First-principles data

Formula & Symmetry & Method & Result & expt. \\
\hline
TiNbO4 & I-4m2 & r²SCAN & mass per unit volume 4.58 g/cc; cohesive energy per atom 6.76 eV per atom; density of states at the Fermi level 0.439 per eV per atom & - \\
TlCu2Br3 & Cmc21 & r²SCAN+rVV10 & mass per unit volume 5.96 g/cc; cohesive energy per atom 3.00 eV per atom & - \\
BaBiNiRuO6 & R3 & r²SCAN & mass per unit volume 7.78 g/cc; energy relative to competing phases 32 meV atom⁻¹; cohesive energy per atom 4.85 eV per atom & - \\
silver iron tin sulfide (Ag$_{2}$FeSnS$_{4}$) & I$\bar{4}$2m, no. 121 & r²SCAN & mass per unit volume 4.71 g/cc; energy relative to competing phases 24 meV atom⁻¹; cohesive energy per atom 3.57 eV per atom & density = 4.77 g/cm³ (hocartite, tetragonal) \\
NiAs-type MnSb & P6$_{3}$/mmc, no. 194 & GGA-PBE & mass per unit volume 7.23 g/cc; energy relative to competing phases 6 meV atom⁻¹; cohesive energy per atom 3.30 eV per atom; density of states at the Fermi level 0.56 per eV per atom & density = 6.9 g/cm³ (hexagonal, 298 K) \\
RbV2Te2 & P4/mmm & r²SCAN+rVV10 & mass per unit volume 5.38 g/cc; cohesive energy per atom 3.74 eV per atom; density of states at the Fermi level 0.639 per eV per atom & - \\
K2Sr2NCl3 & R-3m & r²SCAN & mass per unit volume 2.98 g/cc; energy relative to competing phases 38 meV atom⁻¹; cohesive energy per atom 3.67 eV per atom & - \\
copper vanadium fluoride (CuVF$_{8}$) & P2$_{1}$, no. 4 & r²SCAN+U & mass per unit volume 3.41 g/cc; energy relative to competing phases 13 meV atom⁻¹ & - \\
Li2CrO4 & Pmn21 & GGA-PBE & mass per unit volume 2.33 g/cc; energy relative to competing phases 17 meV atom⁻¹; cohesive energy per atom 4.89 eV per atom & Li2CrO4 (phenacite structure, R-3): density = 2.426 g/cm³ \\
Rb$_{4}$CrAsP$_{2}$ & I4/m, no. 87 & r²SCAN+rVV10 & mass per unit volume 3.53 g/cc; cohesive energy per atom 2.59 eV per atom; density of states at the Fermi level 0.461 per eV per atom & - \\
copper chromium selenide (CuCr$_{2}$Se$_{4}$) & Fd$\bar{3}$m, no. 227 & r²SCAN+rVV10 & mass per unit volume 5.83 g/cc; energy relative to competing phases -52 meV atom⁻¹; cohesive energy per atom 3.91 eV per atom; density of states at the Fermi level 0.33 per eV per atom & density = 5.818 g/cm³ (spinel, ceramic, X-ray density) \\
cubic YOF & F$\bar{4}$3m, no. 216 & r²SCAN & mass per unit volume 5.28 g/cc; cohesive energy per atom 6.78 eV per atom & YOF (phase not stated): density = 5.18 g/cm³ \\